Computed values

LDA run on SrRhCoSi2 [#119], (1 0 0) face, 4.0 Å thick film (remark: doubtful: it includes the strain energy of another functional's geometry) finished: surface energy = 1.8 J/m2